DFT results

m-HfO2(001)/a-SiO2 heterostructure, Hf atom (bonded to 7 O at 2.04 to 2.48 Å; 4.6 Å from the defect's centre; 1.2 Å into the monoclinic HfO2 from the interface) at interstitial H (charge +1; 0.6 Å into the amorphous SiO2 from the interface) in a stack
functional: r²SCAN ΔSCF on HSE06 geometries
remark: atoms' shifts narrowly missed their lab check; one small model of the interface; the frozen core made Hf's shifts 21% too large in test molecules
Hf 4f core-level shift relative to the mean binding energy inside the defect-free monoclinic HfO2: 0.82 eV